Simulation summary

| formula | symmetry | system | method | ΔEf [eV] |
|---|---|---|---|---|
| triclinic Ca₂Zn₂Bi₃ | P1̄ | Ca_Zn× center (site 2 of 2), 28-atom cell, from the pure elements | PBEsol | -0.72 |